Simulation summary

threefold-coordinated Ge atom bonded to two Ge and one O, close to the GeO<sub>2</sub>/Ge(001) interface, 0.9 Å into the Ge from interface 1, total charge 0, reaction: among the atoms of Ge-H + HCl, a step that breaks Ge-H and O-H and forms Ge-Cl and H-H by RPBE + transition-state theory with a kT/h prefactor (remark: one path at one site in one model; a more direct path may be much lower; the products have a lower arrangement; not checked against measurements) -> decadic logarithm of the ZPVE-corrected rate constant of the reverse reaction in s⁻¹ at 125 °C 10.4, decadic logarithm of the ZPVE-corrected rate constant of the reverse reaction in s⁻¹ at 400 °C 11.6